Calculated properties

According to DFT (PBEsol), NaBaAgSnSe4 (I-4) has a volume of 28.1 Å3/atom.
According to DFT (PBEsol), HfV5 (Cmmm) (on the lattice of NbV5) has a computed VBM–CBM gap of 0.00 eV.